At the r2SCAN level, ScTaN2O (No. 26) shows a formation energy from the elements of -2.06 eV/atom.
According to r²SCAN+D3(BJ)-ATM, ZnGa4P4S (No. 160) (remark: doubtful: it includes the strain energy of another functional's geometry) has a formation energy from the elements of -0.61 eV/atom.
At the r2SCAN level, KCdI2Br (No. 123) shows a formation energy from the elements of -1.27 eV/atom.
At the vdW-DF-cx level, Cs3H2F (No. 164) shows a formation energy from the elements of -1.29 eV/atom.